Computed values

r2SCAN+rVV10 with HSE06 band edges predicts that tetragonal InGaAs2(001) [zincblende (100)] deposited on orthorhombic PbZrO3(001) has a valence band offset ΔE_v (positive if lower in PbZrO3) of 1.87 eV and a conduction band offset ΔE_c (positive if lower in PbZrO3) of -1.11 eV.
r2SCAN+rVV10 gives W(110) bonded to fluorite-structured ThO2(110) (remark: this method failed a lab check: a work of adhesion's change between two substrates) an interface separation energy of 1.59 J m⁻², a W_adh (upper limit 2 × metal surface energy) of 1.59 J m⁻² and a Young contact angle θ_Y of 126 deg.
r2SCAN with HSE06 band edges predicts that Ta3Ti on amorphous ZrO2 (remark: a learned potential made the glass; doubtful) has a hole injection barrier of 4.075 eV.
r2SCAN+rVV10 predicts that trigonal Ag2F(10-10) on cubic SiC2N4(100) has a d_min (film–substrate) of 1.61 angstrom.
r2SCAN+rVV10 with HSE06 band edges gives rhombohedral CuGaO2(01-12) deposited on spinel ZnCr2O4(100) a valence band offset ΔE_v (positive if lower in ZnCr2O4) of 0.41 eV and a conduction band offset ΔE_c (positive if lower in ZnCr2O4) of -1.40 eV.
r2SCAN+rVV10 predicts that fcc Pd(100) on cubic TiPtSn(100) has a d_min (film–substrate) of 2.59 angstrom and an interfacial dipole energy of 0.71 eV.
HSE06 with spin–orbit coupling gives the Zn0.9375Mg0.0625S0.3125Se0.6875–Ge heterointerface (substrate: GaAs(110)) a valence band offset ΔE_v (positive if lower in Ge) of -1.712 eV, a theoretical band gap of Zn0.9375Mg0.0625S0.3125Se0.6875 of 2.463 eV and a theoretical band gap of Ge of 0.711 eV.
HSE06 with spin–orbit coupling predicts that the Si0.4375Ge0.5625–Si0.8125Ge0.1875 heterointerface (substrate: Si(001)) has a conduction band offset ΔE_c (positive if lower in Si0.4375Ge0.5625) of -0.142 eV, a valence band offset ΔE_v (positive if lower in Si0.8125Ge0.1875) of 0.389 eV, a theoretical band gap of Si0.4375Ge0.5625 of 0.733 eV and a theoretical band gap of Si0.8125Ge0.1875 of 0.980 eV.
r2SCAN meta-GGA predicts that SrSi in contact with Si(001), with segregated Li has a specific interface energy γ_i of 0.35 J m⁻².
r2SCAN+rVV10 gives Ag(111) bonded to rutile-structured SnO2(110) (remark: this method failed a lab check: a work of adhesion's change between two substrates) an interface separation energy of 1.28 J m⁻², a W_adh (upper limit 2 × metal surface energy) of 1.28 J m⁻² and a Young contact angle θ_Y of 88 deg.
r2SCAN+rVV10 with HSE06 band edges gives the Mo(100)–1L-PtS2 interface (remark: the sheet didn't stay whole; this method failed a lab check: a barrier's change between two contacts, against spectra) an electron injection barrier of 1.575 eV and a hole injection barrier of 1.076 eV.
r2SCAN meta-GGA predicts that a-Ta0.8La0.2O2.3/4H-SiC (remark: a learned potential made the glass) has an insulator density of 6.934 g/cc and an optical dielectric constant of the insulator of 3.995.
r2SCAN+rVV10 gives Fm-3m Ir(100) on F-43m HfPdSn(100) a d_min (film–substrate) of 2.60 angstrom and an interfacial dipole energy of 1.39 eV.
r2SCAN+rVV10 with HSE06 band edges gives WTe2 on MoSe2 (remark: this method failed a lab check: barrier for holes) a valence band offset ΔE_v (positive if lower in WTe2) of -0.826 eV.
HSE06 with spin–orbit coupling predicts that In0.5Ga0.5As/In0.625Ga0.375As on InP(001) has a conduction band offset ΔE_c (positive if lower in In0.5Ga0.5As) of -0.086 eV, a valence band offset ΔE_v (positive if lower in In0.625Ga0.375As) of -0.030 eV, a theoretical band gap of In0.5Ga0.5As of 0.652 eV and a theoretical band gap of In0.625Ga0.375As of 0.536 eV.
r2SCAN+rVV10 with HSE06 band edges gives hexagonal BeO(10-10) deposited on orthorhombic YAlO3(110) a valence band offset ΔE_v (positive if lower in YAlO3) of 0.77 eV and a conduction band offset ΔE_c (positive if lower in YAlO3) of 3.01 eV.
r2SCAN with HSE06 band edges gives InTa on amorphous ZrO2 (remark: a learned potential made the glass; doubtful) a hole injection barrier of 3.90 eV.
dielectric-dependent PBE0 predicts that amorphous Be0.8Al0.2O1.1 on 4H-SiC (remark: a learned potential made the glass) has a theoretical electronic band gap of the insulating layer of 8.000 eV.
r2SCAN+rVV10 predicts that monolayer antimonene on Os(0001) has an energy per unit area to separate the interface into unrelaxed slabs of 1.800 J m⁻², a vertical separation d_z at the interface of 2.465 angstrom, a WF of the contact of 5.479 eV and a sheet-induced vacuum level shift of -1.006 eV.
r2SCAN+rVV10 gives monoclinic Pt5Se4(001) on monoclinic Gd3BiO3(100) a d_min (film–substrate) of 2.30 angstrom and an interfacial dipole energy of 2.37 eV.
r2SCAN+rVV10 gives monoclinic ScNbO4(010) on cubic InSb(110) a work of separation per unit area of 0.30 J m⁻², a d_min (film–substrate) of 2.41 angstrom and an interfacial dipole energy of 0.05 eV.
r2SCAN+rVV10 with HSE06 band edges predicts that the δ-Ni2Si(100)/rhombohedral Al4C3(0001) contact (remark: this method failed a lab check: a barrier's change between two metals on one substrate) has an electron injection barrier of 1.05 eV and a hole injection barrier of 1.09 eV.
r2SCAN meta-GGA predicts that the a-HfO2–largely disordered BaNb interface, interfacial oxygen 2 nm⁻² (remark: a learned potential made the glass; this method failed its lab check) has an effective workfunction Φ_eff of 3.249 eV.
r2SCAN+rVV10 with HSE06 band edges gives the Cr(110)–1L-α-In2Se3 (octahedral In down) interface (remark: the sheet didn't stay whole; this method failed a lab check: a barrier's change between two contacts, against spectra) an electron injection barrier of 0.455 eV and a hole injection barrier of 1.083 eV.